First-principles data

We ran r2SCAN with HSE06 band edges on NiP deposited on Si(100) (remark: this method failed its lab check) and found that its E_c − E_F at the interface is 0.55 eV and its E_F − E_v at the interface is 0.57 eV.

When the crystalline Al₃Mo/HfSiO₄ interface is calculated with r2SCAN with HSE06 band edges (remark: a learned potential made the glass; doubtful), the E_F − E_v at the interface is 4.759 eV.

When trigonal SrMg₂As₂(0001) on top of cubic BaS(100) is calculated with r2SCAN+rVV10 with HSE06 band edges, the valence band offset E_v(SrMg₂As₂) − E_v(BaS) is 1.68 eV and the conduction band offset E_c(SrMg₂As₂) − E_c(BaS) is 0.48 eV.

We ran HSE06 + SOC on Si0.0625Ge0.9375/Si0.1875Ge0.8125 on Si0.0625Ge0.9375(001) and found that its conduction band offset E_c(Si₀.₁₈₇₅Ge₀.₈₁₂₅) − E_c(Si₀.₀₆₂₅Ge₀.₉₃₇₅) is -0.003 eV, its valence band offset E_v(Si₀.₀₆₂₅Ge₀.₉₃₇₅) − E_v(Si₀.₁₈₇₅Ge₀.₈₁₂₅) is 0.079 eV, its computed band gap E_g of Si₀.₀₆₂₅Ge₀.₉₃₇₅ is 0.783 eV and its computed band gap E_g of Si₀.₁₈₇₅Ge₀.₈₁₂₅ is 0.859 eV.